interstitial O at the Σ75 (3 -4 0)/(2 -11 10) 52.2° asymmetric grain boundary in CsCl-type RuAl, site ranked 66 of 127 from the most stable by a learned potential, 0.75 solute atoms per nm² by LAK + Landauer transport (remark: the same calculation in r2SCAN missed its lab check on pure metals' clean boundaries) → increase in resistance-area product over the clean boundary 0.008 fΩ m², resistance-area product 1.42 fΩ m², average electron reflection coefficient, incident from the (3 -4 0) grain 65.7 %, average electron reflection coefficient, incident from the (2 -11 10) grain 65.9 %, areal Landauer conductance 0.4632 ×10¹⁵ S/m²
C at the Σ5 (210)[001] symmetric tilt grain boundary in fcc Ir, interstitial, 3.03 solute atoms per nm² by PBEsol + Landauer transport (remark: the same calculation in r2SCAN missed its lab check on pure metals' clean boundaries; may not be converged) → increase in resistance-area product over the clean boundary 0.040 fΩ m², resistance-area product 0.488 fΩ m², mean electron reflection probability 50.2 %, areal Landauer conductance 1.028 ×10¹⁵ S/m²
nitrogen occupying interstitial sites at the (111) twin boundary of MnP-structured NiSi, 2.63 solute atoms per nm² by PBEsol + Landauer transport (remark: the same calculation in r2SCAN missed its lab check on pure metals' clean boundaries; the functionals differ widely on the added resistance; may not be converged) → increase in resistance-area product over the clean boundary -0.070 fΩ m², resistance-area product 1.40 fΩ m², mean electron reflection probability 46.5 %, areal Landauer conductance 0.3319 ×10¹⁵ S/m²
Zn at the Σ5(001) twist GB in fcc Cu, substituting for Cu, 1.56 solute atoms per nm² by r2SCAN + Landauer transport (remark: this method missed its lab check on pure metals' clean boundaries; may not be converged) → increase in resistance-area product over the clean boundary 0 fΩ m², resistance-area product 0.158 fΩ m², mean electron reflection probability 14.9 %, areal Landauer conductance 0.9418 ×10¹⁵ S/m²